A (010)-oriented surface of monoclinic In2Hf2O7 [No. 12] (film thickness 9.0 Å) was studied in HSE06@PBE, where its electron affinity equals 3.92 eV. triclinic Mg2GaAl3O8 [No. 1] was studied in r2SCAN meta-GGA, where its unit cell dimension a equals 3.100 Å, its unit cell dimension b equals 5.376 Å and its cell parameter along the c axis equals 8.575 Å. The (100) surface of Pb5S4Se [C2/m] (18.5 Å film) was studied in DFT (PBE), where its average nearest-neighbor distance equals 2.853 Å, its geometric slab thickness excluding atomic radii equals 17.04 Å and its closest atom–atom distance equals 2.684 Å. The (010) surface of TiIrO4 [Cmmm] (12.9 Å film) was studied in MACE-MPA-0 (machine-learned potential), where its surface energy σ equals 0.57 J/m^2.